Computed values

Compound & Symmetry & System & Functional & Remark & Specific surface energy [J/m2] \\
\hline
ZrWCoSi2 (100) & I-4m2, #119 & 5.6-Å-thick slab & HISS & doubtful: it includes the strain energy of another functional's geometry & 2.37 \\
CsRbPtC2 (11-20) & P3m1, #156 & 5.5-Å-thick slab & rev-vdW-DF2 & doubtful: it includes the strain energy of another functional's geometry & 0.27 \\
CaNiGe (100) & P4/nmm, #129 & 12.4-Å-thick slab & HSE & doubtful: it includes the strain energy of another functional's geometry & 0.90 \\
CdHgZn2Te4 (010) & Cm, #8 & 4.4-Å-thick slab & r²SCAN & - & 0.18 \\